Formula & Symmetry & System & Theory & Remark & Result \\
\hline
tetragonal HfCoFeSi$_2$ & No. 119 & neutral antisite Co on the Fe sublattice, supercell of 25 atoms & r2SCAN+rVV10 & - & DOS within ~0.4 eV of E$_F$ 0.438 states/eV per atom \\
tetragonal Sn$_3$Pd$_4$SrBa$_2$ & No. 115 & - & HSE & - & DOS within ~0.4 eV of E$_F$ 0.491 states/eV per atom \\
tetragonal AlRh$_4$La$_2$Ge$_3$ & No. 115 & neutral Rh vacancy (site 1 of 3), supercell of 30 atoms & rev-vdW-DF2 & - & DOS within ~0.4 eV of E$_F$ 0.633 states/eV per atom \\
rhombohedral MoWTaP$_3$ & No. 146 & vanadium substitutional on Ta, site fraction 1/4 & GGA-PBEsol & - & DOS within ~0.4 eV of E$_F$ 0.452 states/eV per atom \\
tetragonal MnCeSi & No. 129 & neutral antisite Mn on the Si sublattice, supercell of 24 atoms & r²SCAN & - & DOS within ~0.4 eV of E$_F$ 1.671 states/eV per atom \\
PtCu3 & Pm-3m & - & WC & - & DOS within ~0.4 eV of E$_F$ 0.489 states/eV per atom \\
monoclinic Sn$_8$FeIr$_9$ & No. 8 & far configuration & DFT-LDA & - & DOS within ~0.4 eV of E$_F$ 0.533 states/eV per atom; spin polarisation near the Fermi level -3.14 %; net spin magnetic moment per cell 7.498 μ_B; largest atomic spin magnetic moment 2.906 μ_B \\
tetragonal Au$_2$NiFe & No. 99 & - & HSE & - & DOS within ~0.4 eV of E$_F$ 0.324 states/eV per atom; spin polarisation near the Fermi level -29.76 %; largest atomic spin magnetic moment 3.473 μ_B \\
orthorhombic Cu$_3$RuLa$_4$ & No. 25 & - & r2SCAN+SOC & - & DOS within ~0.4 eV of E$_F$ 0.801 states/eV per atom \\
trigonal PtRhCa$_6$ & No. 163 & neutral antisite Pt on the Rh sublattice, supercell of 32 atoms & r2SCAN+SOC & - & DOS within ~0.4 eV of E$_F$ 0.549 states/eV per atom \\
CdO & Fm-3m & Ta substituting for Cd, 1 in 16 & r2SCAN+D3(BJ)-ATM & - & DOS within ~0.4 eV of E$_F$ 0.087 states/eV per atom \\
D019 InTi$_3$ & No. 194 & Ca substitutional on In, site fraction 1/6 & MVS & - & DOS within ~0.4 eV of E$_F$ 1.030 states/eV per atom \\
cubic AuTi$_3$C & No. 221 & Mg substitutional on Ti, site fraction 1/21 & r²SCAN & - & DOS within ~0.4 eV of E$_F$ 0.529 states/eV per atom \\
hexagonal Ag$_6$Sr$_2$Ba & No. 191 & - & GGA-PBEsol & - & DOS within ~0.4 eV of E$_F$ 0.399 states/eV per atom \\
monoclinic Ge$_5$Si$_2$C & No. 6 & - & HSE & - & DOS within ~0.4 eV of E$_F$ 0.051 states/eV per atom \\
cubic InCu$_6$O$_8$Cl & No. 225 & neutral interstitial He, supercell of 32 atoms & HSE & - & DOS within ~0.4 eV of E$_F$ 0.358 states/eV per atom \\
tetragonal ordered ScAs$_{0.5}$Sb$_{0.5}$ & No. 123 & - & HSE & - & DOS within ~0.4 eV of E$_F$ 0.096 states/eV per atom \\
trigonal Al$_3$Ta$_5$C & No. 162 & In substitutional on Al, site fraction 1/18 & r²SCAN & - & DOS within ~0.4 eV of E$_F$ 0.375 states/eV per atom \\
Nb3WC4 & Fmm2 & - & HSE & - & DOS within ~0.4 eV of E$_F$ 0.436 states/eV per atom \\
tetragonal BiZr$_8$ & No. 139 & neutral Zr vacancy (next to 1 Bi and 11 Zr), supercell of 27 atoms & r²SCAN & - & DOS within ~0.4 eV of E$_F$ 1.128 states/eV per atom \\
rhombohedral In$_3$Te$_4$ & No. 166 & Co substitutional on In (site 1 of 2), site fraction 1/12 & optPBE-vdW & - & DOS within ~0.4 eV of E$_F$ 0.379 states/eV per atom \\
cubic W$_4$NbZr & No. 216 & neutral Zr vacancy, supercell of 24 atoms & MS-PBEl & - & DOS within ~0.4 eV of E$_F$ 0.562 states/eV per atom \\
tetragonal Cu$_2$Hf & No. 139 & Mn substitutional on Hf, site fraction 1/9 & GGA-PBEsol & - & DOS within ~0.4 eV of E$_F$ 0.443 states/eV per atom; spin polarisation near the Fermi level 0.57 %; net spin magnetic moment per cell 4.374 μ_B; largest atomic spin magnetic moment 3.757 μ_B \\
trigonal VNb$_2$Ta$_3$C$_6$ & No. 156 & Ti substitutional on Ta (site 2 of 3), site fraction 1/12 & SG4 & doubtful: the result may owe much to the strain of another method's geometry & DOS within ~0.4 eV of E$_F$ 0.367 states/eV per atom \\